First-principles data

| compound | space group | system | functional | remark | surface energy σ [J/m²] |
|---|---|---|---|---|---|
| nickel monoaluminide | No. 166 | (11-20)-oriented surface, 8.2-Å-thick slab | optB88-vdW | doubtful: it includes the strain energy of another functional's geometry | 1.72 |